Calculated properties

According to LC-ωPBE-D3(BJ)/SMD//B3LYP-D4, OH⁻ attack on a GeH₂(SiH₃)-SiH₃ cluster representing SiGe with Ge–Si bond rupture in aqueous medium (4 extra explicit H2O, [etchant] = 1 M, direct route, no adduct) (remark: this method missed its lab check) has a Gibbs energy of the reactant complex relative to the separated reactants (25 °C) of 30.1 kJ/mol, a Gibbs energy of the intermediate relative to the separated reactants (with the bond broken and a new group on the center, 25 °C) of 120.2 kJ/mol, a Gibbs energy of the second transition state relative to the separated reactants (H transfer, 25 °C) of 129.9 kJ/mol and a Gibbs energy of the product complex relative to the separated reactants (25 °C) of 30.0 kJ/mol.
According to ωB97M-V/SMD//B3LYP-D4, the aqueous cleavage of the Si-O bond of Si(CH3)2(OH)-OSi(OH)3 (a cluster model of a low-k organosilicate) by OH⁻ with N(CH3)4⁺ (3 further explicit waters, etchant at 1 mol/L, its parts already together, associative path) (remark: this method missed its lab check) has a Gibbs energy of the reactant complex relative to the separated reactants (25 °C) of -35.3 kJ/mol, a Gibbs energy of the first transition state relative to the separated reactants (Si-O forms and H transfer, 25 °C) of 42.7 kJ/mol, a Gibbs energy of the intermediate relative to the separated reactants (adduct, 25 °C) of 30.2 kJ/mol, a Gibbs energy of the second transition state relative to the separated reactants (Si-O breaks, 25 °C) of 47.1 kJ/mol and a Gibbs energy of the product complex relative to the separated reactants (25 °C) of -13.4 kJ/mol.
At the ωB97M-V/C-PCM//B3LYP-D4 level, the oxidative attack of aqueous H₂O₂, accompanied by the F⁻ ion, on the Si–Ge bond of the SiGe model cluster Si(OH)₃-GeH₃ (multi-step oxidation pathway, 3 extra explicit waters, 1 mol L⁻¹ pre-associated etchant) (remark: this method missed its lab check) shows a Gibbs energy of the reactant complex relative to the separated reactants (25 °C) of -2.8 kJ/mol, a Gibbs energy of the first transition state relative to the separated reactants (Si-F forms, 25 °C) of 27.5 kJ/mol, a Gibbs energy of the first intermediate relative to the separated reactants (adduct, 25 °C) of 13.7 kJ/mol, a Gibbs energy of the second transition state relative to the separated reactants (Si-Ge breaks, 25 °C) of 23.4 kJ/mol, a Gibbs energy of the second intermediate relative to the separated reactants (with the bond broken and a new group on the center, 25 °C) of -10.3 kJ/mol and a Gibbs energy of the third transition state relative to the separated reactants (Ge-O forms, O-O breaks and H transfer, 25 °C) of 39.2 kJ/mol.
According to r2SCAN-D4/SMD//B3LYP-D4, the reaction of the F⁻ anion with Si(OH)₂F–OSiH₃ (model compound for SiO₂) that cleaves the Si–O linkage in water (1 M etchant, 2 more waters treated explicitly, associative channel) (remark: this method missed its lab check) has a Gibbs energy of the reactant complex relative to the separated reactants (25 °C) of -12.9 kJ/mol, a Gibbs energy of the first transition state relative to the separated reactants (Si-F forms, 25 °C) of -0.6 kJ/mol, a Gibbs energy of the intermediate relative to the separated reactants (adduct, 25 °C) of -17.5 kJ/mol, a Gibbs energy of the second transition state relative to the separated reactants (Si-O breaks, 25 °C) of 28.2 kJ/mol and a Gibbs energy of the product complex relative to the separated reactants (25 °C) of -7.4 kJ/mol.
At the r2SCAN-D4/SMD//B3LYP-D4 level, HF-induced Si–H bond breaking in the silicon model cluster Si(SiH₃)₃–H in water (1 M etchant, 6 more waters treated explicitly, associative channel) (remark: this method missed its lab check) shows a Gibbs energy of the reactant complex relative to the separated reactants (25 °C) of 26.7 kJ/mol, a Gibbs energy of the intermediate relative to the separated reactants (adduct, 25 °C) of 83.7 kJ/mol, a Gibbs energy of the second transition state relative to the separated reactants (Si-H breaks and H transfer, 25 °C) of 83.7 kJ/mol and a Gibbs energy of the product complex relative to the separated reactants (25 °C) of -11.3 kJ/mol.
At the ωB97M-V/C-PCM//B3LYP-D4 level, the aqueous cleavage of the Si-Ge bond of SiH(GeH3)2-GeH3 (a cluster model of SiGe) by acid hydrolysis with H3O⁺ (3 further explicit waters, etchant at 1 mol/L, direct path with no adduct) (remark: this method missed its lab check; probably too high, as the hydronium must stay beside the bond) shows a Gibbs energy of the reactant complex relative to the separated reactants (25 °C) of 51.9 kJ/mol, a Gibbs energy of the transition state relative to the separated reactants (Si-O forms, Si-Ge breaks and 2 H transfers, 25 °C) of 193.2 kJ/mol and a Gibbs energy of the product complex relative to the separated reactants (25 °C) of 17.9 kJ/mol.
According to LC-ωPBE-D3(BJ)/SMD//B3LYP-D4, water attack on the SiN_x model cluster Si(OH)₃-NHSi(NH₂)₃ in the aqueous phase with rupture of the Si–N bond (extra explicit H2O: 3, medium: pure water, mechanism: associative) (remark: this method missed its lab check) has a Gibbs energy of the reactant complex relative to the separated reactants (25 °C) of 1.2 kJ/mol, a Gibbs energy of the first transition state relative to the separated reactants (Si-O forms and H transfer, 25 °C) of 64.2 kJ/mol, a Gibbs energy of the first intermediate relative to the separated reactants (adduct, 25 °C) of 38.8 kJ/mol, a Gibbs energy of the second transition state relative to the separated reactants (H transfer, 25 °C) of 71.6 kJ/mol, a Gibbs energy of the second intermediate relative to the separated reactants (adduct, 25 °C) of 21.4 kJ/mol and a Gibbs energy of the third transition state relative to the separated reactants (Si-N breaks, 25 °C) of 25.8 kJ/mol.
According to ωB97M-V/C-PCM//B3LYP-D4, Si–Si bond rupture on H₂O attack in aqueous medium (silicon represented by the cluster SiF₃–SiH₂SiH₃) (extra explicit H2O: 3, medium: pure water, mechanism: associative) (remark: this method missed its lab check) has a Gibbs energy of the reactant complex relative to the separated reactants (25 °C) of 22.8 kJ/mol, a Gibbs energy of the first transition state relative to the separated reactants (Si-O forms and H transfer, 25 °C) of 52.6 kJ/mol, a Gibbs energy of the intermediate relative to the separated reactants (adduct, 25 °C) of 23.4 kJ/mol, a Gibbs energy of the second transition state relative to the separated reactants (Si-Si breaks and 3 H transfers, 25 °C) of 101.6 kJ/mol and a Gibbs energy of the product complex relative to the separated reactants (25 °C) of -78.4 kJ/mol.
According to LC-ωPBE-D3(BJ)/SMD//B3LYP-D4, In-O bond breaking by H2O in the water-solvated InCl₂(H₂O)-OIn(OH)₂(H₂O) cluster model of In₂O₃ (hydrolysis in pure H₂O, 3 explicit waters in addition to the reactants) (remark: this method missed its lab check; includes the metal's uptake of water; the metal may hold too few waters; forms with a further bridge, which can be much lower, were left out) has a Gibbs energy of the reactant complex relative to the separated reactants (25 °C) of -44.0 kJ/mol, a Gibbs energy of the transition state relative to the separated reactants (In-O breaks, 25 °C) of -5.2 kJ/mol and a Gibbs energy of the product complex relative to the separated reactants (25 °C) of -20.9 kJ/mol.
According to ωB97M-V/C-PCM//B3LYP-D4, the aqueous cleavage of the Si-O bond of Si(OSiH3)2(OCH3)-OSiH3 (a cluster model of SiO2) by H3PO4 (3 further explicit waters, etchant at 1 mol/L, associative path) (remark: this method missed its lab check) has a Gibbs energy of the reactant complex relative to the separated reactants (25 °C) of 26.6 kJ/mol, a Gibbs energy of the first transition state relative to the separated reactants (Si-O forms, 25 °C) of 55.3 kJ/mol, a Gibbs energy of the first intermediate relative to the separated reactants (adduct, 25 °C) of 50.3 kJ/mol, a Gibbs energy of the second transition state relative to the separated reactants (H transfer, 25 °C) of 76.2 kJ/mol, a Gibbs energy of the second intermediate relative to the separated reactants (adduct, 25 °C) of 66.2 kJ/mol and a Gibbs energy of the third intermediate relative to the separated reactants (adduct, 25 °C) of 76.4 kJ/mol.
At the r2SCAN-D4/SMD//B3LYP-D4 level, the Ga(OH)F(H₂O)-NHGa(OH)₂(H₂O) + H₂O₂(aq) Ga-N bond-cleavage step without O-O scission, on a cluster model of GaN (microsolvated by 3 extra waters, 1 mol/L etchant, metal binds the entering ligand first) (remark: this method missed its lab check; includes the metal's uptake of water; the metal may hold too few waters; forms with a further bridge, which can be much lower, were left out) shows a Gibbs energy of the reactant complex relative to the separated reactants (25 °C) of -18.3 kJ/mol, a Gibbs energy of the first transition state relative to the separated reactants (Ga-O forms and H transfer, 25 °C) of 20.7 kJ/mol, a Gibbs energy of the intermediate relative to the separated reactants (with the bond whole and a new group other than water on the metal, 25 °C) of -9.1 kJ/mol, a Gibbs energy of the second transition state relative to the separated reactants (Ga-N breaks, 25 °C) of 51.7 kJ/mol and a Gibbs energy of the product complex relative to the separated reactants (25 °C) of -22.2 kJ/mol.
According to LC-ωPBE-D3(BJ)/SMD//B3LYP-D4, Cd-S bond breaking by HBr(aq) in CdS modeled as a Cd(OH)(H₂O)₂-SH cluster (3 additional explicit water molecules, 1 M preassociated etchant, incoming ligand binds to the metal first) (remark: this method missed its lab check; includes the metal's uptake of water; the metal may hold too few waters) has a Gibbs energy of the reactant complex relative to the separated reactants (25 °C) of -66.4 kJ/mol, a Gibbs energy of the first transition state relative to the separated reactants (Cd-Br forms, 25 °C) of -61.1 kJ/mol, a Gibbs energy of the intermediate relative to the separated reactants (with the bond whole and a new group other than water on the metal, 25 °C) of -88.0 kJ/mol, a Gibbs energy of the second transition state relative to the separated reactants (Cd-S breaks, 25 °C) of -31.7 kJ/mol and a Gibbs energy of the product complex relative to the separated reactants (25 °C) of -44.5 kJ/mol.
At the ωB97M-V/SMD//B3LYP-D4 level, Si-N bond breaking by aqueous NH₄⁺/HF₂⁻ etchant in the Si nitride model cluster Si(NHSiH₃)(OH)₂-NHSiH₃ (3 extra explicit H2O, [preassociated etchant] = 1 M, associative mechanism) (remark: this method missed its lab check) shows a Gibbs energy of the reactant complex relative to the separated reactants (25 °C) of 17.1 kJ/mol, a Gibbs energy of the first transition state relative to the separated reactants (Si-F forms, 25 °C) of 48.8 kJ/mol, a Gibbs energy of the first intermediate relative to the separated reactants (adduct, 25 °C) of 34.1 kJ/mol, a Gibbs energy of the second transition state relative to the separated reactants (H transfer, 25 °C) of 45.0 kJ/mol, a Gibbs energy of the second intermediate relative to the separated reactants (adduct, 25 °C) of -1.4 kJ/mol and a Gibbs energy of the third transition state relative to the separated reactants (Si-N breaks, 25 °C) of 7.1 kJ/mol.
According to PBE0-D3(BJ)/SMD//B3LYP-D4, the aqueous cleavage of the Si-O bond of Si(OH)3-OH by water (helped by F⁻) (1 M etchant, 3 more waters treated explicitly, associative channel) (remark: this method missed its lab check) has a Gibbs energy of the reactant complex relative to the separated reactants (25 °C) of -1.0 kJ/mol, a Gibbs energy of the first transition state relative to the separated reactants (Si-O forms and 2 H transfers, 25 °C) of 78.0 kJ/mol, a Gibbs energy of the first intermediate relative to the separated reactants (adduct, 25 °C) of 59.0 kJ/mol, a Gibbs energy of the second transition state relative to the separated reactants (2 H transfers, 25 °C) of 69.1 kJ/mol, a Gibbs energy of the second intermediate relative to the separated reactants (adduct, 25 °C) of 58.7 kJ/mol and a Gibbs energy of the third transition state relative to the separated reactants (Si-O breaks, 25 °C) of 66.0 kJ/mol.
According to r2SCAN-D4/SMD//B3LYP-D4, the reaction of the F⁻ anion with TaO(OH)₂–OTaO(OH)₂ (model compound for Ta₂O₅) that cleaves the Ta–O linkage in water (microsolvated by 2 extra waters, 1 mol/L etchant, metal binds the entering ligand first) (remark: this method missed its lab check; includes the metal's uptake of water; the metal may hold too few waters; forms with a further bridge, which can be much lower, were left out) has a Gibbs energy of the reactant complex relative to the separated reactants (25 °C) of -62.0 kJ/mol, a Gibbs energy of the first transition state relative to the separated reactants (Ta-F forms, 25 °C) of -46.7 kJ/mol, a Gibbs energy of the intermediate relative to the separated reactants (with the bond whole and a new group other than water on the metal, 25 °C) of -96.4 kJ/mol and a Gibbs energy of the product complex relative to the separated reactants (25 °C) of -57.3 kJ/mol.
At the DLPNO-CCSD(T)/CBS//B3LYP-D4 plus ωB97M-V/SMD solvation level, the oxidative attack of HO₂⁻ on the Si–Si bond of the SiH(SiH₃)₂–SiH₃ cluster model of Si in water (stepwise oxidation mechanism, 2 additional explicit waters, etchant concentration 1 mol/L) (remark: this method missed its lab check) shows a Gibbs energy of the reactant complex relative to the separated reactants (25 °C) of 32.3 kJ/mol, a Gibbs energy of the first transition state relative to the separated reactants (Si-O forms, 25 °C) of 39.0 kJ/mol, a Gibbs energy of the intermediate relative to the separated reactants (with the bond whole, 25 °C) of 27.7 kJ/mol, a Gibbs energy of the second transition state relative to the separated reactants (Si-O forms, Si-Si breaks, O-O breaks and H transfer, 25 °C) of 47.5 kJ/mol and a Gibbs energy of the product complex relative to the separated reactants (25 °C) of -486.2 kJ/mol.
According to LC-ωPBE-D3(BJ)/SMD//B3LYP-D4, the aqueous cleavage of the In-O bond of [In(OH)3-OSi(OH)3]⁻ (a cluster model of a silicate of In) by HF with H3O⁺ (3 additional explicit water molecules, 1 M preassociated etchant, incoming ligand binds to the metal first) (remark: this method missed its lab check; includes the metal's uptake of water; the metal may hold too few waters; forms with a further bridge, which can be much lower, were left out) has a Gibbs energy of the reactant complex relative to the separated reactants (25 °C) of -96.9 kJ/mol.
At the PBE0-D3(BJ)/SMD//B3LYP-D4 level, the aqueous cleavage of the Si-N bond of Si(OH)3-NHSi(OH)3 (a cluster model of silicon nitride) by water (helped by NH3) (3 further explicit waters, etchant at 1 mol/L, associative path) (remark: this method missed its lab check) shows a Gibbs energy of the reactant complex relative to the separated reactants (25 °C) of 1.2 kJ/mol, a Gibbs energy of the first transition state relative to the separated reactants (Si-O forms and H transfer, 25 °C) of 52.1 kJ/mol, a Gibbs energy of the first intermediate relative to the separated reactants (adduct, 25 °C) of 38.3 kJ/mol, a Gibbs energy of the second transition state relative to the separated reactants (H transfer, 25 °C) of 53.1 kJ/mol, a Gibbs energy of the second intermediate relative to the separated reactants (adduct, 25 °C) of 16.5 kJ/mol and a Gibbs energy of the third transition state relative to the separated reactants (Si-N breaks, 25 °C) of 20.7 kJ/mol.
According to PBE0-D3(BJ)/SMD//B3LYP-D4, the aqueous cleavage of the Si-Si bond of Si(OH)-Si at a corner of a ten-atom cage cut from silicon and capped with H, as on a (111) face (a cluster model of silicon) by water (helped by NH3) (3 extra explicit H2O, [etchant] = 1 M, direct route, no adduct) (remark: this method missed its lab check) has a Gibbs energy of the reactant complex relative to the separated reactants (25 °C) of 7.2 kJ/mol, a Gibbs energy of the first transition state relative to the separated reactants (Si-O forms, Si-Si breaks and H transfer, 25 °C) of 58.7 kJ/mol, a Gibbs energy of the intermediate relative to the separated reactants (with the bond broken and a new group on the center, 25 °C) of 43.2 kJ/mol, a Gibbs energy of the second transition state relative to the separated reactants (H transfer, 25 °C) of 51.7 kJ/mol and a Gibbs energy of the product complex relative to the separated reactants (25 °C) of -39.3 kJ/mol.
According to r2SCAN-D4/SMD//B3LYP-D4, the aqueous cleavage of the Si-Ge bond of Si(OH)2-Ge on an edge of a ten-atom cage cut from silicon and capped with H, as on a (100) face, with Si elsewhere (a cluster model of SiGe) by F⁻ (1 M etchant, 3 more waters treated explicitly, associative channel) (remark: this method missed its lab check) has a Gibbs energy of the reactant complex relative to the separated reactants (25 °C) of 2.3 kJ/mol, a Gibbs energy of the first transition state relative to the separated reactants (Si-F forms, 25 °C) of 29.1 kJ/mol, a Gibbs energy of the first intermediate relative to the separated reactants (adduct, 25 °C) of 6.5 kJ/mol, a Gibbs energy of the second transition state relative to the separated reactants (Si-Ge breaks, 25 °C) of 8.2 kJ/mol, a Gibbs energy of the second intermediate relative to the separated reactants (with the bond broken and a new group on the center, 25 °C) of -15.7 kJ/mol and a Gibbs energy of the third transition state relative to the separated reactants (H transfer, 25 °C) of -7.3 kJ/mol.
According to PBE0-D3(BJ)/SMD//B3LYP-D4, Si–N bond cleavage in the silicon nitride cluster model Si(NH₂)F₂-N(SiH₃)₂ by two HF molecules in aqueous solution (3 extra explicit H2O, [preassociated etchant] = 1 M, associative mechanism) (remark: this method missed its lab check) has a Gibbs energy of the reactant complex relative to the separated reactants (25 °C) of 31.9 kJ/mol, a Gibbs energy of the first intermediate relative to the separated reactants (adduct, 25 °C) of -28.2 kJ/mol, a Gibbs energy of the second transition state relative to the separated reactants (Si-F forms and H transfer, 25 °C) of -15.6 kJ/mol, a Gibbs energy of the second intermediate relative to the separated reactants (adduct, 25 °C) of -43.9 kJ/mol, a Gibbs energy of the third transition state relative to the separated reactants (2 H transfers, 25 °C) of -38.0 kJ/mol and a Gibbs energy of the third intermediate relative to the separated reactants (adduct, 25 °C) of -81.8 kJ/mol.
At the ωB97M-V/SMD//B3LYP-D4 level, Ga-As bond breaking by HF(aq) in GaAs modeled as a Ga(OH)₂(H₂O)-AsH₂ cluster (no further explicit waters, etchant at 1 mol/L, a path on which the metal first binds the new group) (remark: this method missed its lab check; includes the metal's uptake of water; the metal may hold too few waters) shows a Gibbs energy of the reactant complex relative to the separated reactants (25 °C) of -9.3 kJ/mol, a Gibbs energy of the first transition state relative to the separated reactants (Ga-F forms, Ga-O breaks and H transfer, 25 °C) of 22.1 kJ/mol, a Gibbs energy of the first intermediate relative to the separated reactants (with the bond whole and a new group other than water on the metal, 25 °C) of -37.8 kJ/mol, a Gibbs energy of the second transition state relative to the separated reactants (2 H transfers, 25 °C) of 50.5 kJ/mol, a Gibbs energy of the second intermediate relative to the separated reactants (with the bond whole and a new group other than water on the metal, 25 °C) of -14.3 kJ/mol and a Gibbs energy of the product complex relative to the separated reactants (25 °C) of -19.3 kJ/mol.
At the PBE0-D3(BJ)/SMD//B3LYP-D4 level, HF₂⁻ attack on the Ge-Ge bond of GeH-Ge in water, at a corner site of a ten-atom Ge cluster capped with H that models a Ge(111) surface (3 extra explicit H2O, [etchant] = 1 M, direct route, no adduct) (remark: this method missed its lab check) shows a Gibbs energy of the reactant complex relative to the separated reactants (25 °C) of 24.6 kJ/mol, a Gibbs energy of the intermediate relative to the separated reactants (with the bond broken and a new group on the center, 25 °C) of 145.6 kJ/mol, a Gibbs energy of the second transition state relative to the separated reactants (H transfer, 25 °C) of 149.7 kJ/mol and a Gibbs energy of the product complex relative to the separated reactants (25 °C) of 78.8 kJ/mol.
At the r2SCAN-D4/SMD//B3LYP-D4 level, the aqueous oxidation of the Si-C bond of Si(OH)2F-CH2SiH3 (a cluster model of SiC or SiCO) by H2SO5 (3 further explicit waters, etchant at 1 mol/L, its parts already together, multistep oxidation) (remark: this method missed its lab check) shows a Gibbs energy of the reactant complex relative to the separated reactants (25 °C) of 15.9 kJ/mol, a Gibbs energy of the first transition state relative to the separated reactants (Si-O forms and H transfer, 25 °C) of 55.9 kJ/mol, a Gibbs energy of the intermediate relative to the separated reactants (adduct, 25 °C) of 52.4 kJ/mol, a Gibbs energy of the second transition state relative to the separated reactants (C-O forms, Si-C breaks, O-O breaks and 2 H transfers, 25 °C) of 80.9 kJ/mol and a Gibbs energy of the product complex relative to the separated reactants (25 °C) of -292.0 kJ/mol.